Computed values

When tetragonal Sc2TiNbGe2 (P-4m2) is calculated with LDA+SOC (remark: doubtful: it includes the strain energy of another functional's geometry), the formation enthalpy is -0.74 eV atom⁻¹.